{"formula": "glassy 51.4SiO2·34.3BaO·10.3B2O3·4La2O3", "xc": "r2SCAN+rVV10", "remark": "a learned potential made the glass", "density [g/cm³]": 3.845, "Young's modulus [GPa]": 52.857, "mean coordination of the cations": 5.176, "mean bond length [Å]": 2.220, "formation energy [eV/atom]": -3.108}